{"formula": "ordered Sr0.5Ca0.5Ga2", "sg": "No. 216", "case": "neutral Sr antisite on the Ca site, 48-atom supercell, referenced to the pure elements", "xc": "r²SCAN+SOC", "remark": "doubtful: it includes the strain energy of another functional's geometry", "defect formation energy [eV]": 0.1}
{"formula": "CdHg4Se3Te2", "sg": "No. 8", "case": "neutral Hg vacancy (site 1 of 4), 30-atom supercell, referenced to the pure elements", "xc": "DFT-HSE06", "remark": "doubtful: it includes the strain energy of another functional's geometry", "defect formation energy [eV]": 2.7}
{"formula": "intermetallic YPdAl", "sg": "No. 62", "case": "neutral native Al interstitial, 24-atom supercell, referenced to the pure elements", "xc": "optB88-vdW", "remark": "doubtful: it includes the strain energy of another functional's geometry", "defect formation energy [eV]": 2.0}
{"formula": "In3PAsSb", "sg": "No. 115", "case": "neutral In antisite on the As site, 24-atom supercell, referenced to the pure elements", "xc": "DFT-r2SCAN", "remark": "doubtful", "defect formation energy [eV]": 2.0}
{"formula": "Ta3W2Mo3P8", "sg": "Pm", "case": "neutral P vacancy (site 8 of 8), 32-atom cell, from the pure elements", "xc": "DFT-PBEsol", "defect formation energy [eV]": 3.6}
{"formula": "intermetallic SrAg2Al5", "sg": "No. 71", "case": "neutral Al vacancy (2-fold site), 32-atom supercell, referenced to the pure elements", "xc": "DFT-PBEsol", "defect formation energy [eV]": 0.8}
{"formula": "zinc vanadium oxide (ZnV2O6)", "sg": "No. 38", "case": "neutral O vacancy (1-fold site), 36-atom supercell, referenced to the pure elements", "xc": "DFT-r2SCAN", "defect formation energy [eV]": 3.6}
{"formula": "barium osmium iron oxide (BaOsFeO6)", "sg": "No. 149", "case": "neutral native Fe interstitial, 27-atom supercell, referenced to the pure elements", "xc": "DFT-PBEsol", "remark": "doubtful", "defect formation energy [eV]": -0.3}
{"formula": "rhodium nickel indium boride (Rh2NiInB)", "sg": "No. 123", "case": "neutral In antisite on the Rh site, 30-atom supercell, referenced to the pure elements", "xc": "DFT-HSE06", "remark": "doubtful: it includes the strain energy of another functional's geometry", "defect formation energy [eV]": 3.3}
{"formula": "cadmium aluminum tin oxide (CdAl2SnO6)", "sg": "No. 164", "case": "neutral O vacancy (next to 1 Al), 30-atom supercell, referenced to the pure elements", "xc": "DFT (LDA)", "defect formation energy [eV]": 1.9}
{"formula": "intermetallic NiCu3", "sg": "No. 139", "case": "neutral Cu antisite on the Ni site, 32-atom host supercell, Cu-rich regime", "xc": "DFT-PBEsol", "defect formation energy [eV]": 0.0}
{"formula": "Pt5Ni3Si8", "sg": "Pm", "case": "neutral Pt vacancy (site 1 of 5), 32-atom cell, from the pure elements", "xc": "r²SCAN+SOC", "remark": "doubtful: it includes the strain energy of another functional's geometry", "defect formation energy [eV]": 2.0}
{"formula": "Rb2TeO4", "sg": "No. 139", "case": "neutral interstitial H atom, 35-atom supercell, referenced to the pure elements", "xc": "DFT-PBEsol", "defect formation energy [eV]": -0.3}
{"formula": "NbMo3S3Se5", "sg": "No. 8", "case": "neutral Mo vacancy (next to 2 S and 4 Se), 24-atom supercell, referenced to the pure elements", "xc": "rev-vdW-DF2", "remark": "doubtful: it includes the strain energy of another functional's geometry", "defect formation energy [eV]": 5.1}
{"formula": "cesium calcium phosphide (CsCaP)", "sg": "No. 129", "case": "neutral P vacancy, 48-atom supercell, referenced to the pure elements", "xc": "DFT-PBEsol", "defect formation energy [eV]": 3.7}
{"formula": "Ti3Pd4Al", "sg": "Pmma", "case": "neutral Ti vacancy (site 3 of 3), 32-atom cell, from the pure elements", "xc": "AM05", "remark": "doubtful: it includes the strain energy of another functional's geometry", "defect formation energy [eV]": 1.7}